Computed values

Q: What does r²SCAN+rVV10//rev-vdW-DF2 give for the elementary step CH3CHCHCH2* + * → CH2CHCHCH2* + H* on Rh(111) (remark: the same calculation in rev-vdW-DF2 missed its lab check; the slab's lower magnetic state isn't used)?
A: The transition-state energy relative to the adsorbed reactant is 0.49 eV.